Simulation summary

hexagonal La2O3, N-Zr pair (N(O)–Zr(La)), charge +1, spin 1/2, on the O site with 6 La at a mean 2.73 Å, about C1 symmetry, nucleus: O with 1 Zr at 2.13 Å and 3 La at 2.46 to 2.58 Å, 2.65 Å from the atom with the most spin; DD-PBE0 on HSE06 geometries (remark: this charge is never the stable one); a_iso(¹⁷O) -20.2 MHz; anisotropic ¹⁷O hyperfine coupling constant b (A∥ = a + 2b) -12.5 MHz; CQ(¹⁷O) -1.10 MHz; net unpaired spin inside the atomic Voronoi polyhedron 0.074 electrons